[HSE06] Ga2Al2As3Sb (R3m) (remark: doubtful: it includes the strain energy of another functional's geometry): energy of formation = -0.4 eV/atom
[LDA] LiScSn2O6 (R3) (remark: doubtful: it includes the strain energy of another functional's geometry): energy of formation = -2.5 eV/atom
[r2SCAN] Ir4Al5 (P-1): energy of formation = -0.7 eV/atom
[BEEF-vdW] Ti5TaCo6 (Cmmm) (remark: doubtful: it includes the strain energy of another functional's geometry): energy of formation = -0.3 eV/atom
[OFR2] BaNiSi (P2_13) (remark: doubtful: it includes the strain energy of another functional's geometry): energy of formation = -0.5 eV/atom
[r2SCAN] Cd4Mg3S2Se5 (R3m): energy of formation = -1.0 eV/atom
[PBEsol] La8W2Te4SeS (C2/m): energy of formation = -0.9 eV/atom
[r2SCAN] MgSn5S6 (C2/m): energy of formation = -0.6 eV/atom
[rSCAN] Ta4Se3S5 (R3m) (remark: doubtful: it includes the strain energy of another functional's geometry): energy of formation = -1.1 eV/atom
[r2SCAN] WNi7 (P-6m2): energy of formation = 0.0 eV/atom
[r2SCAN-L] KRbLiHgF6 (P4/nmm) (remark: doubtful: it includes the strain energy of another functional's geometry): energy of formation = -2.3 eV/atom
[MS2] Rb2NaTa3O9 (P-3m1) (remark: doubtful: it includes the strain energy of another functional's geometry): energy of formation = -2.7 eV/atom
[PET-OMat-S (machine-learned potential)] CsAg2PS4 (I-42m): energy of formation = -0.5 eV/atom
[r2SCAN+D3(BJ)] Ta2ReS4Se2 (P3m1) (remark: doubtful: it includes the strain energy of another functional's geometry): energy of formation = -0.9 eV/atom
[PBEsol] MoAsF6 (R-3): energy of formation = -2.0 eV/atom
[optPBE-vdW] cubic Laves phase UIr2 (remark: doubtful: it includes the strain energy of another functional's geometry): energy of formation = -0.6 eV/atom